the CaZrO3/Y0.5La0.5ScO3 heterojunction, strained to PrScO3 (001) was studied in a dielectric-dependent hybrid with spin–orbit coupling, where its valence-band edge of the first layer above that of the second layer equals -0.528 eV, its theoretical bandgap of the first layer equals 6.12 eV and its theoretical bandgap of the second layer equals 6.23 eV.
Within r²SCAN+rVV10, Pb(111) on top of Zr-terminated Zr2SnC(0001) (211 MAX type) is found to have a work of separation of 2.89 J/m², a min(W_sep, 2γ_metal) of 0.931 J/m², a contact angle θ of 0 deg and a separation between the metal and substrate slabs of 2.56 Å.
R-3m Ba3Nb2O8(01-12) on I4/mmm Ba2SnO4(001) was studied in r²SCAN+rVV10, where its work of separation equals 0.614 J/m², its smallest cross-interface atomic separation equals 2.50 Å and its interface dipole equals 0.411 eV.
P21/m HfSe3(001) on R-3c Ga2O3(01-12) was studied in r²SCAN+rVV10, where its work of separation equals 0.421 J/m², its smallest cross-interface atomic separation equals 2.95 Å and its interface dipole equals -0.648 eV.